DFT results

Li2ScInO4 [I-4m2, no. 119], (1 0 0) surface plane, 8.5 Å thick by GGA-PBEsol => mean distance to the nearest neighbour 2.091 Å, distance between the film's outermost nuclei 6.679 Å, shortest distance between two atoms 2.002 Å
ZrAgZnC2 [I-4m2, no. 119], (1 0 0) surface plane, 4.1 Å thick by GGA-PBE => mean distance to the nearest neighbour 2.053 Å, distance between the film's outermost nuclei 3.572 Å, shortest distance between two atoms 2.047 Å
NiCu [P-6m2], (11-20) surface, 7.4 Å film by GGA-PBEsol => mean distance to the nearest neighbour 2.384 Å, distance between the film's outermost nuclei 6.122 Å, shortest distance between two atoms 2.327 Å
ordered Si2.5Ge1.5C [Cm, no. 8], (0 1 0) surface plane, 5.3 Å thick by GGA-PBEsol => mean distance to the nearest neighbour 2.079 Å, shortest distance between two atoms 1.805 Å
WTaO4 [P-421m, no. 113], (1 0 0) surface plane, 9.9 Å thick by GGA-PBE => mean distance to the nearest neighbour 1.964 Å, distance between the film's outermost nuclei 10.13 Å, shortest distance between two atoms 1.885 Å
Ga2S3 [Imm2, no. 44], (1 0 0) surface plane, 9.1 Å thick by LDA => mean distance to the nearest neighbour 2.218 Å, distance between the film's outermost nuclei 9.025 Å, shortest distance between two atoms 2.175 Å
RuIrO4 [P-421m, no. 113], (1 0 0) surface plane, 6.7 Å thick by r²SCAN => mean distance to the nearest neighbour 1.927 Å, distance between the film's outermost nuclei 6.348 Å, shortest distance between two atoms 1.887 Å
rock-salt TiN [Fm-3m], (001) surface, 18.8 Å film by LDA => mean distance to the nearest neighbour 2.052 Å, distance between the film's outermost nuclei 16.79 Å, shortest distance between two atoms 1.955 Å
ordered Ge0.5Si0.5O2 [C2, no. 5], (0 0 1) surface plane, 6.3 Å thick by GGA-PBEsol => mean distance to the nearest neighbour 1.641 Å, distance between the film's outermost nuclei 6.079 Å, shortest distance between two atoms 1.629 Å
Cu [Fm-3m, no. 225], (1 1 1) surface plane, 16.8 Å thick by GGA-PBE => mean distance to the nearest neighbour 2.557 Å, distance between the film's outermost nuclei 14.62 Å, shortest distance between two atoms 2.553 Å
ZrTaCN [P3m1, no. 156], (11-20) surface plane, 6.3 Å thick by GGA-PBE => mean distance to the nearest neighbour 2.116 Å, distance between the film's outermost nuclei 4.833 Å, shortest distance between two atoms 2.050 Å
CoNiSe4 [P2/m], (110) surface, 11.6 Å film by GGA-PBEsol => mean distance to the nearest neighbour 2.339 Å, distance between the film's outermost nuclei 10.01 Å, shortest distance between two atoms 2.257 Å
GaAlNAs [P3m1, no. 156], (11-20) surface plane, 7.0 Å thick by GGA-PBEsol => mean distance to the nearest neighbour 2.012 Å, distance between the film's outermost nuclei 6.687 Å, shortest distance between two atoms 1.834 Å
AuCu3 [R-3m, no. 166], (11-20) surface plane, 4.0 Å thick by GGA-PBEsol => mean distance to the nearest neighbour 2.475 Å, distance between the film's outermost nuclei 2.898 Å, shortest distance between two atoms 2.336 Å
ordered Hf0.5Zr0.5O2 [Pmmn, no. 59], (1 0 0) surface plane, 3.6 Å thick by GGA-PBE => mean distance to the nearest neighbour 1.993 Å, distance between the film's outermost nuclei 1.913 Å, shortest distance between two atoms 1.983 Å
Sr2HfZrN4 [C2/m], (010) surface, 6.7 Å film by GGA-PBEsol => mean distance to the nearest neighbour 2.168 Å, distance between the film's outermost nuclei 5.537 Å, shortest distance between two atoms 2.019 Å
NbS2 [P63/mmc], sheet, 5 layers by PBE+D3(BJ) => mean distance to the nearest neighbour 2.464 Å, height between the outermost atoms 26.30 Å, mean spacing of the layers 5.790 Å
HfO2, (100) slab, ~9 Å thick, outermost Hf replaced by Sn by GGA-PBEsol => mean distance to the nearest neighbour 2.072 Å, height between the outermost atoms 7.322 Å, distance from a replaced site to the nearest atom of the rest of the film 2.033 Å
zinc-blende CdSe [F-43m, no. 216], (1 1 0) surface plane, 10.7 Å thick by GGA-PBEsol => mean distance to the nearest neighbour 2.592 Å, distance between the film's outermost nuclei 8.966 Å, shortest distance between two atoms 2.567 Å
K, (001) slab, ~8 Å thick, outermost K replaced by Li by GGA-PBEsol => mean distance to the nearest neighbour 3.255 Å, height between the outermost atoms 2.914 Å, distance from a replaced site to the nearest atom of the rest of the film 3.936 Å
PbWS4 [I41/a, no. 88], (0 0 1) surface plane, 3.9 Å thick by GGA-PBEsol => mean distance to the nearest neighbour 2.314 Å, distance between the film's outermost nuclei 2.582 Å, shortest distance between two atoms 2.201 Å
ordered CuIn0.5Al1.5 [Fmm2, no. 42], (1 1 0) surface plane, 6.5 Å thick by GGA-PBEsol => mean distance to the nearest neighbour 2.537 Å, distance between the film's outermost nuclei 5.225 Å, shortest distance between two atoms 2.451 Å
HgTe [F-43m, no. 216], (1 1 0) surface plane, 9.4 Å thick by GGA-PBE => mean distance to the nearest neighbour 2.805 Å, distance between the film's outermost nuclei 7.595 Å, shortest distance between two atoms 2.802 Å
PtNi3Al4 [Cmmm, no. 65], (1 0 0) surface plane, 14.6 Å thick by GGA-PBEsol => mean distance to the nearest neighbour 2.472 Å, distance between the film's outermost nuclei 14.31 Å, shortest distance between two atoms 2.416 Å